* amorphous Ga2O3 containing one interstitial N2 molecule, net charge 0, intact N2 molecule, not metal-bound at either N: r²SCAN (remark: a learned potential made the glass) N–N bond length 1.092 Å, highest harmonic vibrational frequency of the defect atoms (host fixed) 2418 cm⁻¹, mean QTAIM charge of those N atoms -0.02 e
* N2 molecule at an interstitial site in amorphous InGaZnO with an In:Ga:Zn ratio of 2:2:1, net charge 0, intact N2 molecule, not metal-bound at either N: r²SCAN (remark: a learned potential made the glass) N–N bond length 1.095 Å, highest harmonic vibrational frequency of the defect atoms (host fixed) 2367 cm⁻¹, mean QTAIM charge of those N atoms -0.06 e
* N2 interstitial in amorphous Ga-Zn oxide with a cation ratio of Ga:Zn = 1:5, charge 0, as an N2 molecule, with N bonded to no metal, and N bonded to Zn at 2.39 Å: r²SCAN (remark: a learned potential made the glass) N–N bond length 1.096 Å, highest harmonic vibrational frequency of the defect atoms (host fixed) 2360 cm⁻¹, mean QTAIM charge of those N atoms -0.04 e
* an interstitial N2 molecule in amorphous In-Ga oxide (In:Ga = 2:1), charge 0, as an N2 molecule, with N bonded to Ga at 2.32 Å, and N bonded to In at 2.41 Å: r²SCAN (remark: a learned potential made the glass) N–N bond length 1.098 Å, highest harmonic vibrational frequency of the defect atoms (host fixed) 2327 cm⁻¹, mean QTAIM charge of those N atoms -0.07 e
* N2 molecule at an interstitial site in amorphous InGaZnO with an In:Ga:Zn ratio of 2:1:1, charge 0, as an N2 molecule, with N bonded to In at 2.53 Å, and N bonded to Zn at 2.36 Å, In at 2.61 Å: r²SCAN (remark: a learned potential made the glass) N–N bond length 1.097 Å, highest harmonic vibrational frequency of the defect atoms (host fixed) 2342 cm⁻¹, mean QTAIM charge of those N atoms -0.07 e
* N2 molecule at an interstitial site in amorphous InGaZnO with an In:Ga:Zn ratio of 3:1:1, net charge 0, intact N2 molecule, not metal-bound at either N: r²SCAN (remark: a learned potential made the glass) N–N bond length 1.095 Å, highest harmonic vibrational frequency of the defect atoms (host fixed) 2376 cm⁻¹, mean QTAIM charge of those N atoms -0.05 e
* N2 interstitial in amorphous In-Zn oxide with a cation ratio of In:Zn = 1:1, charge 0, as an N2 molecule, with N bonded to Zn at 2.22 Å, and N bonded to no metal: r²SCAN (remark: a learned potential made the glass) N–N bond length 1.097 Å, highest harmonic vibrational frequency of the defect atoms (host fixed) 2335 cm⁻¹, mean QTAIM charge of those N atoms -0.08 e
* interstitial molecular N2 in amorphous InGaZnO4 quenched at 270 K/ps, net charge 0, intact N2 molecule, not metal-bound at either N: r²SCAN (remark: a learned potential made the glass) N–N bond length 1.093 Å, highest harmonic vibrational frequency of the defect atoms (host fixed) 2404 cm⁻¹, mean QTAIM charge of those N atoms -0.02 e
* N2 molecule at an interstitial site in amorphous InGaZnO with an In:Ga:Zn ratio of 1:1:4, charge 0, as an N2 molecule, with N bonded to Zn at 2.44 Å, and N bonded to no metal: r²SCAN (remark: a learned potential made the glass) N–N bond length 1.097 Å, highest harmonic vibrational frequency of the defect atoms (host fixed) 2344 cm⁻¹, mean QTAIM charge of those N atoms -0.06 e
* an interstitial N2 molecule in amorphous In-Ga-Zn oxide (In:Ga:Zn = 2:3:1), charge 0, as an N2 molecule, with N bonded to no metal, and N bonded to no metal: r²SCAN (remark: a learned potential made the glass) N–N bond length 1.093 Å, highest harmonic vibrational frequency of the defect atoms (host fixed) 2397 cm⁻¹, mean QTAIM charge of those N atoms -0.04 e
* N2 molecule at an interstitial site in amorphous InGaZnO with an In:Ga:Zn ratio of 2:1:2, net charge 0, intact N2 molecule, not metal-bound at either N: r²SCAN (remark: a learned potential made the glass) N–N bond length 1.094 Å, highest harmonic vibrational frequency of the defect atoms (host fixed) 2394 cm⁻¹, mean QTAIM charge of those N atoms -0.03 e
* N2 molecule at an interstitial site in amorphous InGaZnO with an In:Ga:Zn ratio of 4:1:1, net charge 0, intact N2 molecule, not metal-bound at either N: r²SCAN (remark: a learned potential made the glass) N–N bond length 1.097 Å, highest harmonic vibrational frequency of the defect atoms (host fixed) 2360 cm⁻¹, mean QTAIM charge of those N atoms -0.05 e
* N2 molecule at an interstitial site in amorphous InGaZnO with an In:Ga:Zn ratio of 1:1:2, net charge 0, intact N2 molecule, not metal-bound at either N: r²SCAN (remark: a learned potential made the glass) N–N bond length 1.097 Å, highest harmonic vibrational frequency of the defect atoms (host fixed) 2362 cm⁻¹, mean QTAIM charge of those N atoms -0.04 e
* N2 molecule at an interstitial site in amorphous InGaZnO with an In:Ga:Zn ratio of 3:2:1, net charge 0, intact N2 molecule, not metal-bound at either N: r²SCAN (remark: a learned potential made the glass) N–N bond length 1.096 Å, highest harmonic vibrational frequency of the defect atoms (host fixed) 2352 cm⁻¹, mean QTAIM charge of those N atoms -0.06 e
* amorphous In2O3 containing one interstitial N2 molecule, charge 0, as an N2 molecule, with N bonded to no metal, and N bonded to In at 2.58 Å: r²SCAN (remark: a learned potential made the glass) N–N bond length 1.101 Å, highest harmonic vibrational frequency of the defect atoms (host fixed) 2302 cm⁻¹, mean QTAIM charge of those N atoms -0.07 e
* an interstitial N2 molecule in amorphous In-Ga oxide (In:Ga = 3:1), charge 0, as an N2 molecule, with N bonded to no metal, and N bonded to no metal: r²SCAN (remark: a learned potential made the glass) N–N bond length 1.094 Å, highest harmonic vibrational frequency of the defect atoms (host fixed) 2383 cm⁻¹, mean QTAIM charge of those N atoms -0.05 e